Calculated properties

Task: estimate the HSE result for CsSn in P-43n, #218.
Answer: calculated E_g 1.61 eV

Q: What does r²SCAN+U shifted to the HSE06 gap give for MnCr(PO4)2 in P1, #1?
A: The RI (long-wavelength limit) is 1.85, the high-frequency dielectric constant ε_∞ is 3.44, the optical constant n at 589 nm is 1.92, the long-wavelength Δn is 0.071, the Δn at 589 nm is 0.084 and the reciprocal dispersive power is 12.